Mo2GaC MAX phase: calculated and measured properties

Lattice constant c
- calculated, PBE: 13.2 Å
- calculated, r2SCAN: 13.07 Å
- calculated, PBEsol: 13.07 Å
- measured: 13.18 Å (MAX phase)

Density
- calculated, LDA: 8.9 g/cm³
- calculated, revTPSS: 8.7 g/cm³
- calculated, PBEsol: 8.73 g/cm³
- calculated, r2SCAN: 8.58 g/cm³
- calculated, PBE: 8.46 g/cm³
- measured: 8.79 g/cm³ (theoretical density from lattice parameters)

Lattice constant a
- calculated, PBE: 3.062 Å
- calculated, r2SCAN: 3.062 Å
- calculated, PBEsol: 3.036 Å
- measured: 3.01 Å (MAX phase)

Band gap
- calculated, MS0: 0.00 eV
- calculated, r2SCAN: 0.00 eV
- calculated, HSE03: 0.00 eV
- calculated, r2SCAN+SOC: 0.00 eV
- calculated, PBE: 0.00 eV
- calculated, LDA: 0.00 eV
- calculated, rVV10: 0.00 eV
- calculated, rev-vdW-DF2: 0.00 eV
- calculated, SCAN+rVV10: 0.00 eV
- calculated, HSE06: 0.00 eV
- calculated, LDA+SOC: 0.00 eV
- calculated, mBEEF: 0.00 eV
- calculated, optB86b-vdW: 0.00 eV
- calculated, PBEsol: 0.00 eV
- measured: 0 eV (MAX phase, a metal, no gap)

Superconducting temperature
- calculated, anisotropic Eliashberg theory in r2SCAN: 10.8 K
- calculated, isotropic Eliashberg theory in r2SCAN: 9.8 K
- calculated, r2SCAN, by Allen and Dynes formula: 11 K
- calculated, isotropic Eliashberg theory in PBEsol: 6.4 K
- calculated, r2SCAN: 9.8 K
- calculated, r2SCAN, by McMillan's formula: 11 K
- calculated, anisotropic Eliashberg theory in PBEsol: 7.2 K
- measured: 3.9 K (MAX phase)
- measured: 4 K (MAX phase)
- measured: 4.1 K